1. ZrTaC2 (space group P-6m2): GGA-PBEsol in-plane ρ0 × λ (⊥ c) 9.736 10⁻¹⁶ Ω m², ρλ along the c-axis 8.769 10⁻¹⁶ Ω m²
2. TiSi2-type Al2Ru: GGA-PBE (remark: doubtful: the gap is so narrow that the bands may be crossed or inverted) calculated direct band gap 1.184 eV